Calculated properties

dysprosium cadmium germanide Dy2CdGe2 (space group No. 127) / DFT-PBEsol / rigidity modulus 52 GPa / elastic modulus 130 GPa
sodium barium indium oxide NaBa6In2O6 (space group No. 139) / DFT-r2SCAN / rigidity modulus 30 GPa / elastic modulus 76 GPa
ZnCoRhO4 (space group Imma) / DFT-r2SCAN / rigidity modulus 77 GPa / elastic modulus 205 GPa
K2CuAl3Te6 (space group C2/c) / DFT-r2SCAN / rigidity modulus 12 GPa / elastic modulus 30 GPa
Ti2O3 (space group Pbcn) / r2SCAN+U / rigidity modulus 89 GPa / elastic modulus 235 GPa; vs measured: Ti2O3 (R-3c): shear modulus = 94.5 GPa
cesium sodium tin antimonide CsNa2Sn3Sb3 (space group No. 156) / r2SCAN+rVV10 / rigidity modulus 16 GPa / elastic modulus 39 GPa
zinc antimonide ZnSb2 (space group No. 33) / DFT-r2SCAN / rigidity modulus 25 GPa / elastic modulus 62 GPa
Ti4CP3 (space group No. 194) / DFT-PBEsol / rigidity modulus 91 GPa / elastic modulus 230 GPa
scandium monocarbide (space group No. 167) / DFT-PBEsol / rigidity modulus 79 GPa / elastic modulus 200 GPa
SrLaAl3O7 (space group Cmm2) / DFT-r2SCAN / rigidity modulus 59 GPa / elastic modulus 151 GPa
Ac2CuSbSe5 (space group Pnma) / r2SCAN+rVV10 / rigidity modulus 26 GPa / elastic modulus 69 GPa
sodium silver tantalum oxide NaAg7Ta8O24 (space group No. 146) / DFT-r2SCAN / rigidity modulus 75 GPa / elastic modulus 196 GPa
Si3C2S2 (space group No. 115) / r2SCAN+D4 / rigidity modulus 45 GPa / elastic modulus 109 GPa
CaSbS2F (space group No. 29) / r2SCAN+rVV10 / rigidity modulus 14 GPa / elastic modulus 37 GPa
SbNOF6 (space group No. 2) / r2SCAN+rVV10 / rigidity modulus 9 GPa / elastic modulus 23 GPa
intermetallic Cs2Au5In8 (space group No. 166) / DFT-r2SCAN / rigidity modulus 13 GPa / elastic modulus 34 GPa
PbSnGeTe3 (space group No. 8) / r2SCAN+rVV10 / rigidity modulus 17 GPa / elastic modulus 44 GPa
AgAuInAlTe4 (space group No. 82) / r2SCAN+rVV10 / rigidity modulus 16 GPa / elastic modulus 44 GPa
MnTiO4 (space group Cmmm) / DFT-r2SCAN / rigidity modulus 125 GPa / elastic modulus 319 GPa
CaZn2Al2Ge2 (space group P-6m2) / DFT-r2SCAN / rigidity modulus 47 GPa / elastic modulus 112 GPa
Ba2SbI (space group No. 166) / r2SCAN+rVV10 / rigidity modulus 14 GPa / elastic modulus 34 GPa
intermetallic HfZr2Pd (space group No. 129) / DFT-r2SCAN / rigidity modulus 45 GPa / elastic modulus 121 GPa
intermetallic TiPdSn (space group No. 186) / DFT-r2SCAN / rigidity modulus 52 GPa / elastic modulus 136 GPa
V3BC2 (space group No. 63) / DFT-r2SCAN / rigidity modulus 202 GPa / elastic modulus 493 GPa